With HSE06@PBE, we obtain for the zinc-blende gallium arsenide (110) surface (F-43m) (22.4-Å-thick slab) a valence band maximum below the vacuum level of 5.24 eV. Experiment gives it an ionisation energy of 5.4 eV (single crystal, (110) face, cleaved surface, photoelectric yield spectra).